Within DFT (PBEsol), B₂Co₂Hf (I4/mmm) is found to have a formation energy of -0.75 eV/atom.

Cd substituting for Co in fluorite-type CoSi2 (Fm-3m) (1 in 16) was studied in r2SCAN+rVV10, where its substitution energy equals 3.75 eV.

Within DFT-LDA, half-Heusler HfRuSb is found to have a density of states within about 0.4 eV of the Fermi level of 1.049 states/eV per atom.

The (010) facet of ordered Si₀.₅Ge₀.₅ (P2₁/m) (5.9 Å thick hydrogen-passivated film) was studied in r2SCAN meta-GGA, where its electron affinity equals 3.10 eV.